DFT results

## ordered IrGa$_{0.5}$Al$_{0.5}$ [P4/mmm, tetragonal]
DFT (r2SCAN) results
absorption of a small sphere in water (400 to 700 nm): 14 μm²/μm³
absorption of a small sphere in water (700 to 1350 nm): 6.3 μm²/μm³

## NiAuBi [F-43m, cubic]
DFT (r2SCAN) results
elastic constant (C11): 146 GPa
elastic constant (C12): 87.2 GPa
elastic constant (C44): 19.5 GPa

## La2CuSnO6 [P21/m]
r2SCAN shifted to the HSE06 gap results
refractive index at long wavelengths: 2.09
electronic permittivity: 4.36
refractive index at 589 nm: 2.16
birefringence at long wavelengths: 0.156
birefringence at 589 nm: 0.217
Abbe number: 18

## VCrFeGe [F-43m, cubic]
r2SCAN+SOC results
spin magnetisation: 0.24 T

## Ag$_{7}$Nb(SO$_{4}$)$_{6}$ [R-3, rhombohedral]
r2SCAN shifted to the HSE06 gap results
refractive index at long wavelengths: 1.81
electronic permittivity: 3.28
refractive index at 589 nm: 1.86
birefringence at long wavelengths: 0.008
birefringence at 589 nm: 0.013
Abbe number: 18

## Zr$_{2}$Pt$_{2}$SnGe [Pm, monoclinic]
DFT (r2SCAN) results
electrons per atom (filled shells, Sn 5p): 3.0
band centre from the valence band top (filled shells, Sn 5p): -2.68 eV
electrons per atom (filled shells, Ge 4s): 1.5
band centre from the valence band top (filled shells, Ge 4s): -8.54 eV
electrons per atom (filled shells, Ge 4p): 3.1
band centre from the valence band top (filled shells, Ge 4p): -2.70 eV

## LaZrIn$_{2}$ [Pmmm, orthorhombic]
DFT (r2SCAN) results
electrons per atom (filled shells, La 5d): 2.3
band centre from the Fermi level (filled shells, La 5d): -1.87 eV
electrons per atom (filled shells, La 4f): 0.1
band centre from the Fermi level (filled shells, La 4f): -1.08 eV
electrons per atom (filled shells, Zr 4d): 3.0
band centre from the Fermi level (filled shells, Zr 4d): -1.54 eV

## Y$_{3}$Ga$_{7}$Al$_{2}$ [Cmmm, orthorhombic]
DFT (r2SCAN) results
volume: 20 Å³/atom